| Crystal | Symmetry | System | Theory | Remark | Result |
|---|---|---|---|---|---|
| Ba2In3Ga4Sn | C222 | Zn substituting for Ga (site 2 of 3), 1 in 12 | r2SCAN+D3(BJ)-ATM | - | density of states within about 0.4 eV of the Fermi level 0.289 states/eV per atom |
| MgPd2Zn | P4/mmm | - | GGA-PBEsol | - | density of states within about 0.4 eV of the Fermi level 0.266 states/eV per atom |
| Ca3Al4Sn2 | P31m | Ga substituting for Sn, 1 in 6 | OFR2 | - | density of states within about 0.4 eV of the Fermi level 0.326 states/eV per atom |
| ScRh₃B | No. 221 | - | GGA-PBEsol | - | density of states within about 0.4 eV of the Fermi level 0.515 states/eV per atom |
| C15 YbRh₂ | - | neutral vacancy on the rhodium sublattice, periodic cell with 24 atoms | GGA-PBEsol | doubtful | density of states within about 0.4 eV of the Fermi level 4.747 states/eV per atom; net spin moment of the cell 2.332 μB |
| MgY₂Al | No. 123 | - | r²SCAN | - | density of states within about 0.4 eV of the Fermi level 0.656 states/eV per atom |
| Hf₇Nb₁₂Mo₂W₇C₂₁ | No. 1 | dopants on nearby sites | r²SCAN | - | density of states within about 0.4 eV of the Fermi level 0.282 states/eV per atom |
| Ca3Cu2 | P4/mbm | Na substituting for Ca (6-fold site), 1 in 18 | GGA-PBEsol | - | density of states within about 0.4 eV of the Fermi level 0.652 states/eV per atom |
| LaTi₂Rh₂ | No. 139 | substitutional lutetium impurity at the lanthanum site, substituted fraction x = 1/5 | vdW-DF2 | - | density of states within about 0.4 eV of the Fermi level 0.926 states/eV per atom |
| LaZnGa₃ | No. 107 | - | GGA-PBEsol | - | density of states within about 0.4 eV of the Fermi level 0.270 states/eV per atom |
| MgLa₂Zn₃Al₄ | No. 115 | neutral vacancy on the zinc sublattice (4-fold site), periodic cell with 30 atoms | GGA-PBEsol | - | density of states within about 0.4 eV of the Fermi level 0.427 states/eV per atom |
| 1T'-TaTe₂ | - | substitutional tin impurity at the tellurium site (site 1 of 3), 5.56% Sn doping | r2SCAN+SOC | - | density of states within about 0.4 eV of the Fermi level 0.444 states/eV per atom |